crystal & case & method & remark & initial-state O 1s core-level binding energy shift relative to the O average in the defect-free film [eV] & initial-state O 1s core-level binding energy shift relative to the same atom in the defect-free structure [eV] \\
\hline
amorphous In-Ga-Zn oxide (In:Ga:Zn = 3:1:2) & O atom (bonded to 2 Ga and 2 Zn; 3.07 Å from the defect) at an O vacancy (charge 0; the missing O was bonded to 2 In and 1 Ga; nearest metals In at 1.7 Å, In at 2.3 Å, Ga at 2.4 Å, Ga at 3.1 Å and Zn at 3.5 Å) & r²SCAN & not checked against measurements; a learned potential made the glass; it may ionize in a larger cell; with the core hole its sign may differ & 0.44 & 0.02 \\
a-GaZnO (Ga:Zn = 2:1) & O atom (bonded to 2 Ga and 1 Zn; 2.89 Å from the defect) at interstitial H (charge -1; as H on metal; nearest metals Ga at 1.6 Å, Ga at 2.1 Å, Ga at 2.9 Å, Zn at 3.1 Å and Zn at 3.2 Å) & r²SCAN & not checked against measurements; a learned potential made the glass; usually not the lowest form at this charge; includes a lasting rearrangement of the glass; without the cell's charged background, about 0.2 eV higher per unit of positive charge; with the core hole its sign may differ & 0.34 & -0.08 \\
amorphous In-Ga-Zn oxide (In:Ga:Zn = 4:2:3) & O atom (bonded to 2 In, 1 Ga and 1 Zn; 3.90 Å from the defect) at an O vacancy holding one H (charge -1; as H on metal; the missing O was bonded to 2 In and 1 Ga; nearest metals In at 1.9 Å, In at 2.1 Å, Ga at 2.9 Å, In at 3.1 Å and Ga at 3.2 Å) & r²SCAN & not checked against measurements; a learned potential made the glass; it may ionize in a larger cell; metals trap two of the electrons, and in HSE06 such forms are almost never as stable as charge +1; includes a lasting rearrangement of the glass; without the cell's charged background, about 0.2 eV higher per unit of positive charge; with the core hole its sign may differ & -0.02 & 0.06 \\
amorphous InGaZnO₄ & O atom (bonded to 2 In, 1 Ga and 1 Zn; 2.89 Å from the defect) at an O vacancy holding one H (charge +1; as H on metal; the missing O was bonded to 3 In; nearest metals In at 2.0 Å, In at 2.1 Å, In at 2.3 Å, Zn at 3.1 Å and In at 3.1 Å) & r²SCAN & not checked against measurements; a learned potential made the glass; without the cell's charged background, about 0.2 eV higher per unit of positive charge; with the core hole its sign may differ & -0.30 & 0.01 \\